Computed values

1. isolated Be⁰–C⁰ atom pair, lowest electronic state found, relative to the separate atoms: scalar-relativistic Hartree-Fock (remark: not checked against measurements) interatomic potential at 0.25 Å 428.9 eV, interatomic potential at 0.3 Å 286.9 eV, interatomic potential at 0.35 Å 198.8 eV, interatomic potential at 0.4 Å 142.4 eV, interatomic potential at 0.45 Å 105.3 eV, interatomic potential at 0.5 Å 80.30 eV
2. N2 adsorbed on W(110)-(2×1)-O with 0.5 ML O in threefold hollows, coverage 0.88 per nm², intact: r2SCAN+rVV10 Bader charge on the adsorbate (net, positive for electron loss) -0.22 e, ΔΦ_ads -0.01 eV
3. bare Mo(110) surface, reaction Mo(NtBu)2(NMe2)2 → Mo(NtBu)2(NMe2)* + NMe2* (Mo(NtBu)2(NMe2)2 = bis(tert-butylimido)bis(dimethylamido)molybdenum) at a full inhibitor layer of acetylacetone (enol) (bound by Hacac → C5H7O2* + ½ H2; 3.3 per nm²), less one molecule per cell,, 1.54 nm² cell: optB88-vdW//r2SCAN+rVV10 (remark: not checked against measurements) transition-state level, with the zero of energy at the separated reactants 0.78 eV, activation energy from the adsorbed state 1.91 eV, ΔETS, inhibited minus uninhibited surface, each at its best site 4.80 eV
4. amorphous oxide of In and Ga in the atomic ratio 3:1, O atom (bonded to 2 In and 1 Ga; 3.78 Å from the defect) at interstitial H (charge -1; as a hydroxyl; nearest metals In at 2.6 Å, In at 2.6 Å, In at 2.7 Å, Ga at 2.8 Å and Ga at 2.9 Å): HSE06 on r2SCAN geometries (remark: such values missed their lab check; a learned potential made the glass; it may ionize in a larger cell; metals trap two of the electrons, and in HSE06 such forms are almost never as stable as charge +1) ¹⁷O NMR quadrupolar coupling parameter C_Q 5.35 MHz
5. 2×1 reconstruction of the clean Ge(001) surface, reaction SiH3CH3(g) → SiH2CH3* + H* (dissociative adsorption; SiH2CH3 goes to the Sn atom and H to the Ge atom) at neighbouring atoms of two dimers in one row (bare Ge and bare Sn), 2.56 nm² cell: transition-state theory on r2SCAN+rVV10 (remark: this method missed its lab check on barriers) log10 of the reaction rate per free site in s⁻¹ from the gas at 1 Torr and 300 °C -0.6, log10 of the reaction rate per free site in s⁻¹ from the gas at 1 Torr and 400 °C -0.2, log10 of the reaction rate per free site in s⁻¹ from the gas at 1 Torr and 500 °C 0.1, log10 of the rate constant in s⁻¹ from the adsorbed state at 300 °C 6.2, log10 of the rate constant in s⁻¹ from the adsorbed state at 400 °C 7.1, log10 of the rate constant in s⁻¹ from the adsorbed state at 500 °C 7.8
6. perovskite SrTiO3 with 1 Sr replaced by Ba in a supercell of 4 formula units, (001) film clamped to the lattice of SrRuO3, space group Pm, pseudocubic axes a ≤ b, single domain at 0 K and fixed strain: DFT (PBEsol) (remark: the same calculation in r2SCAN+rVV10 missed its lab check; for one orientation of the dopants; the cell is polar, so this may be a frozen ferroelectric's response; omits the quantum motion that keeps real SrTiO3 non-polar) mean static relative permittivity 570, static relative permittivity along the film normal 84.6, static relative permittivity along the a axis 820, static dielectric tensor component εbb 820, static dielectric tensor component εcc 84.5
7. zinc-blende InP (space group F-43m), B on In's site, neutral, 1e20 defects/cm³, 300 K, relaxation-time approximation: HSE06 (partly with r2SCAN force constants) + T-matrix and Boltzmann transport (remark: the same calculation in r2SCAN missed its lab check) phonon frequency at 50% thermal conductivity accumulation 1.2 THz, phonon mean free path ℓ at which the normalised accumulated κ is 50% 540 nm
8. a-InGaZnO4 obtained at a quenching rate of 3 K ps⁻¹, nearest metal to an H on metal at an O vacancy holding two H (charge 0): LAK on r2SCAN geometries (remark: such values missed their lab check; a learned potential made the glass; some sites include a lasting rearrangement of the glass) average magnitude of C_Q(⁷¹Ga) over 5 such Ga sites 20.5 MHz, smallest absolute ⁷¹Ga NQCC (C_Q) across 5 sites where that atom is Ga 12.1 MHz, absolute ⁷¹Ga C_Q (highest of 5 sites where that metal is Ga) 32.5 MHz, 1σ site-to-site scatter of the unsigned ⁷¹Ga quadrupole coupling C_Q (e²qQ/h) for 5 sites where the atom in question is Ga 8.3 MHz